* SrSi (strontium monosilicide), (100) surface slab, ~9 Å thick, outermost Sr replaced by Ca: DFT (LDA) average nearest-neighbor distance ⟨d_NN⟩ 2.746 Å, separation of the outermost nuclei along the surface normal 6.787 Å, shortest interatomic distance between a substituted site and the remainder of the film 2.997 Å
* NiAs-type chromium(II) selenide, (101̄0) face, 6.5 Å thick layer: BLYP (remark: not the ground state; doubtful: it includes the strain energy of another functional's geometry) surface energy per unit area 0.2 J/m2
* SrCu5 (space group P6/mmm), neutral Sr vacancy, under +3% of biaxial strain in the (0001) plane, 36-atom cell: DFT-r2SCAN DOS near E_F (about ±0.4 eV) 0.356 states/eV per atom
* ordered GeSe₀.₇₅Te₀.₂₅, aluminum substitutional on germanium (next to 2 Se and 1 Te) in a sheet, on 1 of 16 sublattice sites: DFT-HSE06 (remark: doubtful: the k-mesh, or the interpolation on it, may be too coarse) ionisation energy 3.8 eV
* trigonal In₂NP (space group P3m1), (112̄0) face, 5.7 Å thick layer: PET-MAD-S 1.6 (machine-learned potential) surface energy per unit area 0.7 J/m2
* orthorhombic SnHf₃O₈ (space group Immm), (001) face, 3.4 Å thick layer: DFT-PBE work function Φ 5.9 eV
* cubic ordered Ba₀.₅Sr₀.₅HfO₃ (space group Fm3̄m): DFT-PBEsol average electron effective mass 0.46 mₑ
* orthorhombic Cs₂PbO₃ (space group Cmcm), neutral oxygen vacancy defect (3-fold site), 36-atom simulation cell, with respect to the elemental phases: DFT-PBEsol ΔE_f 1.2 eV
* orthorhombic ordered Sn₀.₂₅Si₀.₇₅O₂ (space group Cmmm), nitrogen substitutional on oxygen (next to 2 Si and 1 Sn), 3.12% N substitution: DFT (LDA) (remark: doubtful) largest local magnetic moment (spin contribution) 0.463 μ_B
* trigonal ordered WS₀.₂₅Se₁.₇₅ (space group P3m1), vanadium substitutional on tungsten (site 3 of 4), on 1 of 12 sublattice sites: PBE+D3(BJ) (remark: doubtful) total magnetic moment per cell 0.114 μ_B, largest local magnetic moment (spin contribution) 0.060 μ_B
* trigonal Fe₃Co₁₀Ni (space group P3m1), chromium substitutional on iron (site 2 of 3), 11.1% Cr substitution: DFT-PBEsol (remark: doubtful) DOS near E_F (about ±0.4 eV) 1.185 states/eV per atom, spin polarization P close to the Fermi level -28.99 %, total magnetic moment per cell 62.06 μ_B, largest local magnetic moment (spin contribution) 2.150 μ_B
* orthorhombic HfVO₄ (space group Cmmm), (010) face, 6.6 Å thick layer: DFT-r2SCAN average nearest-neighbor distance ⟨d_NN⟩ 1.905 Å, film thickness (nucleus to nucleus) 5.865 Å, shortest nearest-neighbor distance 1.815 Å
* monoclinic NaHS (sodium hydrosulfide) (space group P2₁/m), (100) face, 11.3 Å thick layer: DFT-HSE06 CBM depth below vacuum 1.6 eV
* cuprostibite (dicopper antimonide), cobalt substitutional on copper (12-fold site), doped at 1 in 16, biaxially strained by -1.5% in the (001) plane: r2SCAN+rVV10 (remark: doubtful) total magnetic moment per cell 1.24 μ_B, largest local magnetic moment (spin contribution) 1.329 μ_B
* GaAl2As3 (space group P3m1), (11-20) surface, 8.0 Å film: PBE0@PBE CBM depth below vacuum 3.6 eV
* trigonal Al₃N₂P (space group P3m1), carbon substitutional on nitrogen (site 4 of 4), 25% C substitution: DFT-r2SCAN lattice parameter along the a axis 3.291 Å, cell parameter along the c axis 17.08 Å, average nearest-neighbor distance at the 4-coordinate dopant site 1.941 Å, volume change per atom 0.945 %